DFT results

[r²SCAN] a-In–Ga–Zn–O with cation ratio In:Ga:Zn = 3:2:1, In atom (bonded to 4 O; 3.84 Å from the defect) at interstitial H (charge -1; as H on metal; nearest metals In at 1.8 Å, In at 2.2 Å, Ga at 3.0 Å, Zn at 3.6 Å and In at 3.7 Å) (remark: such values missed their lab check, which had only other elements; a learned potential made the glass; usually not the lowest form at this charge; includes a lasting rearrangement of the glass): quadrupole coupling C_Q of ¹¹⁵In = -176 MHz, field-gradient asymmetry η = 0.17
[HSE06 ΔSCF on r2SCAN geometries] cubic AsB, arsenic antisite on the boron site next to an interstitial hydrogen atom, charge -1, atom: As with 3 B at 2.03 to 2.05 Å and 1 As at 2.59 Å, bonded to the defect's own As (remark: such values missed their lab check; one k-point can split like atoms by about 0.3 eV): core-level As 3d binding-energy shift (relative to the perfect crystal) = -1.30 eV
[r²SCAN] a-In–Ga–Zn–O with cation ratio In:Ga:Zn = 1:4:1, H atom (neighbours Ga at 1.66 Å (which has 3 O), Ga at 1.84 Å (4 O); nearest O at 2.69 and 2.72 Å) at an O vacancy holding one H (charge 0; as H on metal; the missing O was bonded to 1 In and 2 Ga; nearest metals Ga at 1.7 Å, Ga at 2.1 Å, In at 3.0 Å, Ga at 3.2 Å and Ga at 3.3 Å) (remark: a learned potential made the glass; it may ionize in a larger cell; this form is never the stable one in HSE06): net s spin on the atom (in its PAW sphere) = 0.002 electrons
[HSE06 on r2SCAN geometries] amorphous indium zinc oxide with an atomic In:Zn ratio of 1:5, Zn atom (bonded to 4 O; 3.84 Å from the defect) at interstitial H (charge -1; as a hydroxyl; nearest metals Zn at 2.4 Å, Zn at 2.6 Å, Zn at 2.7 Å, Zn at 2.9 Å and Zn at 3.0 Å) (remark: such values missed their lab check; a learned potential made the glass; it may ionize in a larger cell; metals trap two of the electrons, and in HSE06 such forms are almost never as stable as charge +1): quadrupole coupling C_Q of ⁶⁷Zn = -22.0 MHz
[HISS + one-dimensional multiphonon theory with HSE06 coupling] theta-Al2O3 (C2/m), vacancy of Al, on the Al site with 4 O neighbours at a mean 1.77 Å, net spin 1 μB at charge -2 and 0 μB at charge -3 (remark: an unsure charge correction; from an extrapolated curve; near or past the s-wave limit, so it only shows fast capture; such values missed their lab check badly, and real capture can be far faster): direct multiphonon capture cross-section at 300 K (hole capture at charge -3) = 2.9e-15 cm²
[r²SCAN] IrSi (Pnma, #62), vacancy-mediated migration of tin, on Si's site, paired with a vacancy of Si, axes b < a < c, rich limits set by the pure elements or spontaneous vacancies, ignoring other compounds (remark: this method missed its lab check; an upper bound; diffusion in real samples may be far faster): activation energy of diffusion with equilibrium vacancies (Ir-rich) = 3.15 eV, activation energy of diffusion with equilibrium vacancies (Si-rich) = 4.61 eV
[r2SCAN+rVV10] Si₃N₄ (amorphous, surface NH₂: 4.3 nm⁻², surface NH: 4.3 nm⁻²), band of the antisymmetric C-H stretch of CH3 bonded to N (the 2nd highest in wavenumber of 3 such; 4 modes per cell) at the reacting site after the step N-H* + Hf(NMe2)4 → N-Hf(NMe2)3* + HNMe2, 1.2 nm² cell (remark: such values missed their lab check in r2SCAN+rVV10; one small patch, and a learned potential made the glass; the product may have lower forms): harmonic wavenumber (intensity-weighted mean) = 3039 cm-1, anharmonic wavenumber (Morse estimate) = 2907 cm-1, harmonic wavenumber with D in place of H = 2249 cm-1
[r2SCAN+rVV10//rev-vdW-DF2] the reaction Ni(CH2CHCH2)(Cp)* → Ni(Cp)* + CH2CHCH2* on Al/Ni-terminated NiAl(110) precovered with 12.8 Al per nm², 0.94 nm² cell (remark: the same calculation in rev-vdW-DF2 missed its lab check on clean surfaces' barriers; the barrier may be far too high, as the path may not begin at the reactant's lowest pose; the surface itself rearranges): energy of the transition state relative to the gas-phase reactant = -0.21 eV